{"compound": "unsupported 3-cation-layer ZrO2 (110) slab cleaved from the monoclinic P21/c phase", "system": "clean surface", "method": "r2SCAN+rVV10", "remark": "the same calculation in HSE06 missed its lab check; the k-mesh can miss a band edge", "ionization energy from the bulk VBM at the surface with the higher vacuum level [eV]": 6.06, "ionization energy from the bulk VBM at the surface with the lower vacuum level [eV]": 5.95}
{"compound": "gaseous AlH2(iBu)⁻", "system": "doublet, anion of: dihydrido(isobutyl)aluminium", "method": "ωB97X-D3(BJ)", "Al partial atomic charge (Hirshfeld) [e]": -0.09, "Hirshfeld charge per terminal H on the central Al atom [e]": -0.24, "Hirshfeld charge on the isobutyl ligand [e]": -0.42, "Hirshfeld spin on Al": 0.80, "Hirshfeld N_α − N_β for each terminal H on the central Al": 0.04, "Hirshfeld spin population on the isobutyl ligand": 0.12}
{"compound": "monoclinic (P21/c) Hf0.5Zr0.5O2 with Ca on 3.12% of the cation sites and compensating vacancies on 1.56% of the O sites", "system": "clamped to the polar phase's (001) plane at +3% biaxial strain, in its own lowest orientation, one quasi-random Zr16Hf15CaO63 cell", "method": "r2SCAN+rVV10", "average Bader charge per Ca atom [e]": 1.57, "average Bader charge per Hf atom [e]": 2.72, "average Bader charge per Zr atom [e]": 2.68, "average Bader charge per O atom [e]": -1.35}
{"compound": "hexafluoroacetylacetone (enol) adsorbed on bare Rh(111)", "system": "adsorbed without dissociation, 1.01/nm²", "method": "vdW-DF2", "min. d(C–Rh), adsorbate C to surface Rh [Å]": 2.22}
{"compound": "the gas-phase reaction [Cd(OH)2]2 → 2 Cd(OH)2", "method": "a collision-limit estimate on r2SCAN-D4//PBE0-D3(BJ)", "remark": "not checked against measurements; a structure keeps a stray imaginary mode", "log10 of the upper-bound first-order rate constant (s⁻¹) in the high-pressure limit at 200 °C": 2.6, "log10 of the upper-bound first-order rate constant (s⁻¹) in the high-pressure limit at 300 °C": 5.3, "log10 of the upper-bound first-order rate constant (s⁻¹) in the high-pressure limit at 400 °C": 7.1}
{"compound": "single Ru adatom on a coherently strained Nb bilayer on a substrate of Ta(110)", "method": "r2SCAN+rVV10", "remark": "this method missed its lab check on metal adatoms; the added element's arrangement is assumed", "energy change on adsorbing an isolated atom on the surface (negative if bound) [eV]": -6.201}
{"compound": "In-Ga-Zn oxide (amorphous, 2:1:1 metal atomic ratio)", "system": "Zn atom (bonded to 4 O; 3.92 Å from the defect) at an O vacancy holding one H (charge +1; as H on metal; the missing O was bonded to 3 In and 1 Zn; nearest metals In at 1.9 Å, In at 2.5 Å, Zn at 2.6 Å, In at 2.7 Å and In at 3.3 Å)", "method": "LAK on r2SCAN geometries", "remark": "such values missed their lab check; a learned potential made the glass; includes a lasting rearrangement of the glass", "electric quadrupole interaction constant C_Q(⁶⁷Zn) [MHz]": 25.3}
{"compound": "W(NtBu)2(NMe2)2 adsorbed on Si(100)-(2×1), with one Cl on each dimer atom", "system": "adsorbed without dissociation, 0.42/nm²", "method": "r2SCAN+rVV10", "remark": "not checked against measurements; the gap nearly closes, so it's sensitive to the cell and method", "E_ads (negative for stable adsorption) [eV]": -0.61}
{"compound": "Al(CH3CH(CH2)CH3)I2 adsorbed on Al-terminated Al3Ti(110)", "method": "detailed balance with unit sticking on r2SCAN+rVV10//rev-vdW-DF2", "remark": "the same calculation in rev-vdW-DF2 missed its lab check on binding energies; an adsorbate has partly split; some starts fell apart, so it may be short-lived", "desorption rate constant at 200 °C, log10(k/s⁻¹)": -4.7, "desorption rate constant at 300 °C, log10(k/s⁻¹)": -0.8, "desorption rate constant at 400 °C, log10(k/s⁻¹)": 2.0}
{"compound": "InGaZnO4 (amorphous, low density, 4.75 g/cm³)", "system": "In atom (bonded to 5 O and 1 H; to 5 O without the defect; 2.04 Å from the defect) at an O vacancy holding two H (charge 0; as two H on metals; the missing O was bonded to 2 In and 1 Ga; nearest metals Ga at 1.7 Å, In at 2.0 Å, In at 2.4 Å, Ga at 3.3 Å and Zn at 3.8 Å)", "method": "LAK on r2SCAN geometries", "remark": "such values missed their lab check, which had only other elements; a learned potential made the glass; the sign means little, as η is near 1", "QCC C_Q for In-115 [MHz]": 141}
{"compound": "iodine transfer from adsorbed SiI2N(CH3)2 to the Si-terminated (10-11) surface of hexagonal MoSi2 to form adsorbed SiIN(CH3)2", "method": "harmonic transition-state theory on r2SCAN+rVV10//rev-vdW-DF2", "remark": "the same calculation in rev-vdW-DF2 missed its lab check on barriers", "log10 of the forward rate constant in s⁻¹ at 200 °C": 12.3, "log10 of the forward rate constant in s⁻¹ at 300 °C": 12.3, "log10 of the forward rate constant in s⁻¹ at 400 °C": 12.3}
{"compound": "clean W(110)", "system": "C atom (bonded to 3 H and Si; one of 3 alike) of intact adsorbed SiMe3(OMe), adsorbed at a surface density of 0.88 × 10¹⁴ per cm²", "method": "r2SCAN on r2SCAN+rVV10 geometries", "remark": "the hole is probably overscreened in this small cell; a charge-transfer final state, so the main line may lie higher", "Bader charge of C with the core hole (hole charge included) [e]": -1.42, "core-hole-induced increase in the adsorbate's Bader electron count (overestimates CT)": 0.49}
{"compound": "gaseous Au(C2H4)⁺", "system": "cation of: (ethylene)gold", "method": "ωB97M-V//ωB97X-D3(BJ)", "GS spin multiplicity": 1}
{"compound": "bare Cu(111)", "system": "reaction MoCl5 → MoCl4* + Cl* at a full inhibitor layer of ethanol (bound by EtOH → C2H5O* + ½ H2; 4.7 per nm²), 1.48 nm² cell, gas at 10 Pa", "method": "transition-state theory on rev-vdW-DF2//r2SCAN+rVV10", "remark": "not checked against measurements; an unconfirmed saddle; the inhibitors move aside, over an unknown barrier; with estimated vibrations", "log10(k/s⁻¹) from the adsorbed state at 400 °C": 9.8}
{"compound": "reaction CoCp(CO)2(g) + 2 SiH3N(CH3)2(g) → CoSi2(s) + 2 CH3NCH2(g) + 5/2 C2H2(g) + 2 CO(g) + 4 H2(g)", "method": "RPBE//rev-vdW-DF2", "remark": "this method missed its lab check, putting depositions too far uphill", "electronic energy of reaction [eV]": 7.45, "free energy of reaction, ΔG_r, at 200 °C and a partial pressure of 1 bar for each gas [eV]": 1.76, "free energy of reaction, ΔG_r, at 300 °C and a partial pressure of 1 bar for each gas [eV]": 0.74, "free energy of reaction, ΔG_r, at 400 °C and a partial pressure of 1 bar for each gas [eV]": -0.28}
{"compound": "t-phase (P42/nmc) ZrO2 with Si dopants on 6.25% of cation sites and non-charge-compensating vacancies on 1.56% of O sites", "system": "stress-free, Zr30Si2O63 SQS supercell, one configuration", "method": "HSE06 hybrid DFT", "remark": "not checked against measurements; the tetragonal cell is distorted, and is tetragonal only on average", "average high-frequency dielectric constant ε_∞": 4.77}
{"compound": "Si0.5Ge0.5(100)-(2×1) surface, each dimer atom capped by one H", "system": "etch step Cl2(g) → Cl (on a further Ge) + Cl (on a further Si), with the surface's Si-Ge parted (the first reaction of Cl2 near the Si-Ge dimer bond of (*Ge)2(*GeH)SiH), site with one Ge atom initially bonded to one H (1.54 Å) and three Si (2.40, 2.41, 2.44 Å), 1.22 nm² surface cell", "method": "RPBE//r2SCAN+rVV10", "remark": "r2SCAN+rVV10 missed its lab check on barriers; another bond may react more easily; one random arrangement of the alloy", "energy barrier from the adsorbed state [eV]": 0.34, "transition-state energy relative to the separated reactants [eV]": 0.43, "energy barrier for the back reaction [eV]": 2.84, "effective barrier, defined as the largest rise from any state to a later state [eV]": 0.43}
{"compound": "CH3NCH2 adsorbed on the Si-terminated C54 TiSi2(111) surface", "method": "rev-vdW-DF2", "adsorption zero-point energy difference, adsorbed minus free state [eV]": 0.07, "net Bader charge of the adsorbate [e]": -1.24, "adsorption-induced work function change at a coverage of one adsorbate per 1.36 nm² [eV]": -0.49, "ω_max of the adsorbate (harmonic) [cm-1]": 3013}
{"compound": "HCl-covered GaN(10-10) (4.1 HCl/nm², initially bare)", "system": "0.99 nm² surface cell", "method": "HSE06//r2SCAN+rVV10", "vacuum level shift relative to the unmodified surface, referenced to the electrostatic potential deep in the slab [eV]": 1.48}
{"compound": "monoclinic Ga2O3", "system": "silicon–hydrogen defect pair (Si_Ga–H_i), charge 0, at a 4-fold site of Ga, C1 symmetry, local vibrational mode: the 2nd highest of 5", "method": "r2SCAN meta-GGA", "harmonic frequency shift on replacing the defect's hydrogen with deuterium [cm-1]": -458.2, "harmonic isotopic frequency ratio ω_H/ω_D (D substituted for the H atom of the defect)": 1.390}
{"compound": "H-terminated 4H-SiC(000-1)", "system": "reaction SiH2Cl2(g) + H* → SiH2Cl* + HCl(g) (exchange with a surface group; the two bonds swap partners) at a surface C atom, 0.98 nm² supercell", "method": "transition-state theory on HSE06-D3(BJ)//r2SCAN+rVV10 with a ωB97M-V cluster correction", "remark": "not checked against measurements", "common logarithm of the reaction rate in s⁻¹ per open site under 1 Torr of reactant gas at 1100 °C": -6.4, "common logarithm of the reaction rate in s⁻¹ per open site under 1 Torr of reactant gas at 1350 °C": -5.0, "common logarithm of the reaction rate in s⁻¹ per open site under 1 Torr of reactant gas at 1600 °C": -4.0, "log10 surface reaction rate constant (s⁻¹, from the adsorbed state, 1100 °C)": 2.4}
{"compound": "O⁻ production by DEA to gas-phase WO2Br2 with WOBr2 as the neutral fragment", "method": "PBE0-D3(BJ)//ωB97X-D3(BJ)", "remark": "not checked against measurements; a ground state's spin is unsure", "E_th (thermochemical, 0 K) [eV]": 5.50}
{"compound": "near-interfacial V_O in an amorphous HfO2/InGaZnO4 bilayer, both layers amorphous", "system": "0.1 Å into the amorphous InGaZnO4 from interface 2, total charge 0, reaction: the O vacancy + H2 → 2 H on its cations", "method": "HISS", "remark": "one path at one site in one model; not checked against measurements", "formation energy of the final state from the neutral site and gas-phase H2 [eV]": 0.24}
{"compound": "reaction IrCp(CO)2(g) + 12 H2O(g) → Ir(s) + 7 CO2(g) + 29/2 H2(g)", "method": "rev-vdW-DF2", "remark": "this method missed its lab check, putting depositions too far uphill", "electronic energy of reaction [eV]": 3.55, "free energy of reaction, ΔG_r, at 200 °C and a partial pressure of 1 bar for each gas [eV]": -3.01, "free energy of reaction, ΔG_r, at 300 °C and a partial pressure of 1 bar for each gas [eV]": -3.85, "free energy of reaction, ΔG_r, at 400 °C and a partial pressure of 1 bar for each gas [eV]": -4.74}